| formula | symmetry | system | functional | remark | theoretical band gap E_g [eV] | experimental value |
|---|---|---|---|---|---|---|
| beta-tridymite SiO2 | P6_3/mmc | (0001) biaxial strain, ε_∥ = +2.4%, ε_⊥ = 0 | PBE+D3 | - | 5.16 | unstrained SiO2 (amorphous, fused silica): band gap 8.9 eV |
| monoclinic Ge4SSe2Te | Cm | - | rev-vdW-DF2 | - | 0.60 | - |
| orthorhombic Zr2CN | Fmmm | - | LDA | - | 0.00 | - |
| monoclinic Ag2GaAlO4 | C2/m | - | LDA | - | 0.26 | - |
| rock-salt TiN | Fm-3m | +3.6% [110]/[001] shear strain | WC | - | 0.00 | unstrained TiN (rock-salt (B1), Fm-3m): band gap 0 eV (a metal, no gap) |
| hexagonal WMoTe4 | P-6m2 | 4 GPa | r²SCAN | - | 0.64 | - |
| BiPO4 | Cmcm | at 6 GPa | HSE06@PBE | - | 5.15 | BiPO4 (phase not stated) at ambient pressure: optical gap 4.2 eV (Tauc-type extrapolation, hydrothermal powder, UV-Vis diffuse reflectance) |
| rhombohedral CdCoTe2 | R3m | - | PBEsol | not the ground state | 0.00 | - |
| rhombohedral SnGeSTe | R3m | under biaxial strain of -1.2% in the (0001) plane | PBEsol | - | 0.19 | - |
| orthorhombic Pb2SnTiO6 | Imm2 | - | mBJ | - | 2.97 | - |
| orthorhombic GeSi3O8 | Cmmm | - | B3LYP | - | 6.25 | - |
| Sn3C2Ge | P3m1 | -1.2% biaxial strain in the (0001) plane | PBEsol | - | 0.00 | - |